Relaxed structures from a DFT study of the etch step (*O)3Si(OH) + HF(g) + H2O(g) → (*O)3SiF + H2O(g) + H2O(g) (HF replacing OH, with H2O as the proton's relay) on α-cristobalite SiO2(101) with 4.9 single silanols per nm²

They can include metastable forms and reference structures, such as a clean host or a free molecule. Learned potentials proposed many of the starting structures, and made any amorphous part.

A slab (FH19O65Si32), relaxed in r2SCAN+rVV10 with the first 40 atoms held:
117
Lattice="12.8567 0 0 -2.0524 12.6918 0 0 0 25" pbc="T T F"
H 7.08 2.814 6
H 3.353 5.987 6
H -0.375 9.16 6
H 8.755 12.333 6
H 1.73 0.184 6.474
H 10.859 3.357 6.474
H 7.132 6.53 6.474
H 3.405 9.703 6.474
O 5.86 1.102 7.332
O 2.133 4.275 7.332
O 11.262 7.448 7.332
O 7.535 10.621 7.332
Si 6.589 2.542 7.355
Si 2.862 5.715 7.355
Si -0.866 8.888 7.355
Si 8.264 12.061 7.355
Si 2.254 0.295 7.843
O 9.267 0.518 7.774
Si 11.383 3.467 7.843
O 5.539 3.691 7.774
Si 7.656 6.64 7.843
O 1.812 6.864 7.774
Si 3.929 9.813 7.843
O 10.941 10.037 7.774
O 0 2.816 7.898
O 9.129 5.989 7.898
O 5.402 9.162 7.898
O 1.675 12.335 7.898
Si 5.232 0.017 8.345
O 2.383 1.84 8.29
Si 1.505 3.19 8.345
O 11.512 5.013 8.29
Si 10.634 6.363 8.345
O 7.785 8.186 8.29
Si 6.907 9.536 8.345
O 4.058 11.358 8.29
O 7.806 2.577 8.414
O 4.078 5.75 8.414
O 0.351 8.923 8.414
O 9.481 12.096 8.414
Si 5.379 4.889 8.848
Si 9.108 1.72 8.851
O 10.408 2.677 8.862
O 6.676 5.852 8.863
Si 1.651 8.064 8.851
O 2.951 9.024 8.865
Si 10.778 11.238 8.852
O -0.772 12.189 8.866
O 5.206 0.637 9.829
O 1.548 3.852 9.813
O 10.685 7.019 9.814
O 6.873 10.195 9.828
O 5.212 4.27 10.33
O 1.48 7.466 10.343
O 10.561 10.668 10.347
O 8.948 1.145 10.353
O 0.212 2.127 11.239
O 9.233 5.355 11.21
Si 4.648 0.476 11.329
Si 0.914 3.585 11.266
Si 10.024 6.764 11.257
O 5.483 8.569 11.321
Si 6.285 9.976 11.316
O 1.854 11.739 11.502
O -0.155 4.747 11.606
O 9.009 7.968 11.597
O 3.621 1.671 11.673
Si 5.738 4.511 11.843
O 5.287 11.162 11.779
Si 9.502 1.382 11.86
Si 1.972 7.652 11.874
Si -1.742 10.833 11.861
O -0.266 10.193 11.975
O 10.97 0.755 12.067
O 7.205 3.888 12.087
O 5.881 6.094 12.126
O 3.451 7.041 12.109
O 9.625 2.952 12.211
O 5.909 0.609 12.325
Si 8.744 4.297 12.342
O 2.092 9.213 12.265
O -1.588 12.388 12.273
Si 12.516 1.093 12.365
O 2.079 3.673 12.382
O 11.188 6.768 12.381
Si 4.998 7.418 12.35
O 7.505 9.981 12.374
Si 1.234 10.573 12.439
Si -0.363 5.884 12.744
Si 8.796 9.089 12.748
Si 3.396 2.829 12.793
O 4.689 3.803 12.844
O 0.929 6.857 12.823
O 10.096 10.046 12.845
Si 5.112 12.403 12.811
O 8.486 0.629 12.861
O -0.145 1.776 13.83
O 8.945 4.975 13.81
O 5.209 7.93 13.889
O 1.297 10.951 14.012
H 0.743 1.728 14.209
O 3.036 2.202 14.239
H 9.838 4.916 14.175
O -0.725 5.186 14.168
H 6.125 8.024 14.189
O 8.406 8.363 14.153
H 8.809 7.509 14.341
O 4.748 11.95 14.33
H -0.32 4.334 14.364
H 1.631 11.796 14.353
H 4.428 11.009 14.61
H 3.707 1.658 14.682
H 4.105 9.02 14.744
H 2.795 9.883 14.842
H 3.604 12.651 14.846
F 4.756 0.3 15.141
O 3.715 9.82 15.144

A slab (H16O64Si32), relaxed in r2SCAN+rVV10 with the first 40 atoms held:
112
Lattice="12.8567 0 0 -2.0524 12.6918 0 0 0 25" pbc="T T F"
H 7.08 2.814 6
H 3.353 5.987 6
H -0.375 9.16 6
H 8.755 12.333 6
H 1.73 0.184 6.474
H 10.859 3.357 6.474
H 7.132 6.53 6.474
H 3.405 9.703 6.474
O 5.86 1.102 7.332
O 2.133 4.275 7.332
O 11.262 7.448 7.332
O 7.535 10.621 7.332
Si 6.589 2.542 7.355
Si 2.862 5.715 7.355
Si -0.866 8.888 7.355
Si 8.264 12.061 7.355
Si 2.254 0.295 7.843
O 9.267 0.518 7.774
Si 11.383 3.467 7.843
O 5.539 3.691 7.774
Si 7.656 6.64 7.843
O 1.812 6.864 7.774
Si 3.929 9.813 7.843
O 10.941 10.037 7.774
O 0 2.816 7.898
O 9.129 5.989 7.898
O 5.402 9.162 7.898
O 1.675 12.335 7.898
Si 5.232 0.017 8.345
O 2.383 1.84 8.29
Si 1.505 3.19 8.345
O 11.512 5.013 8.29
Si 10.634 6.363 8.345
O 7.785 8.186 8.29
Si 6.907 9.536 8.345
O 4.058 11.358 8.29
O 7.806 2.577 8.414
O 4.078 5.75 8.414
O 0.351 8.923 8.414
O 9.481 12.096 8.414
Si 9.106 1.72 8.849
O 10.408 2.675 8.863
Si 5.379 4.893 8.85
O 6.68 5.848 8.863
Si 1.649 8.065 8.855
O 2.952 9.02 8.864
Si 10.776 11.238 8.851
O -0.773 12.189 8.865
O 5.258 0.633 9.836
O 1.541 3.813 9.833
O 10.67 7.013 9.818
O 6.911 10.177 9.825
O 8.915 1.149 10.346
O 5.201 4.311 10.348
O 10.541 10.68 10.347
O 1.451 7.497 10.356
O 0.114 2.11 11.234
O 9.224 5.332 11.21
Si 4.614 0.387 11.291
Si 0.882 3.536 11.274
Si 10.005 6.751 11.257
O 5.473 8.532 11.274
Si 6.265 9.945 11.284
O 1.75 11.677 11.289
O 3.597 1.605 11.618
O -0.145 4.731 11.623
O 8.982 7.946 11.605
O 5.262 11.157 11.641
Si 9.416 1.361 11.871
Si 5.701 4.54 11.871
Si 1.936 7.675 11.893
Si 11.06 10.834 11.872
O -0.327 10.193 12.008
O 10.881 0.718 12.085
O 7.168 3.919 12.119
O 3.412 7.06 12.098
O 9.562 2.928 12.24
O 5.808 6.104 12.238
O 2.039 9.232 12.313
O -1.651 12.391 12.307
O 5.766 0.405 12.421
Si 12.421 1.08 12.365
O 2.034 3.534 12.414
Si 8.717 4.297 12.355
O 11.17 6.749 12.379
Si 4.947 7.466 12.382
O 7.45 9.948 12.383
Si 1.193 10.602 12.374
Si -0.378 5.874 12.749
O 8.364 0.621 12.837
Si 3.403 2.742 12.75
O 4.653 3.759 12.832
O 0.9 6.859 12.834
Si 8.75 9.066 12.755
O 10.034 10.049 12.843
Si 5.069 12.283 12.799
O -0.26 1.789 13.827
O 8.935 4.991 13.815
O 5.088 8.095 13.869
O 1.374 11.195 13.875
H 1.145 12.115 14.037
O 3.176 2.003 14.194
H 9.839 4.958 14.159
O -0.742 5.162 14.169
H 5.98 8.256 14.2
O 8.402 8.344 14.169
H 0.588 1.665 14.264
H -0.405 4.271 14.31
H 8.707 7.438 14.293
O 4.967 11.639 14.275
H 4.325 10.939 14.419
H 3.855 2.128 14.861
